DFT results

Mg on Si's site next to P on C's site in 4H-SiC (space group P63mc) (4H polytype, charge 0, spin 1/2, on the quasi-cubic site of C and the quasi-cubic site of Si, about Cs symmetry) was studied in HSE06, where its combined contribution of all carbon atoms to the net spin magnetisation equals 0.87 electrons, its combined contribution of all magnesium atoms to the net spin magnetisation equals 0.05 electrons, its combined contribution of all phosphorus atoms to the net spin magnetisation equals 0.04 electrons and its combined contribution of all silicon atoms to the net spin magnetisation equals 0.04 electrons.